At the DFT-r2SCAN level, F occupying the oxygen site in a-InGaZnO4 (charge -1, as a fluoride ion, with two electrons trapped near it, with F bonded to Zn at 1.98 Å, Ga at 1.98 Å) (remark: a learned potential made the glass) shows an ω_max of the defect (harmonic, host fixed) of 446 1/cm and a net charge on that F (Bader partitioning) of -0.81 e.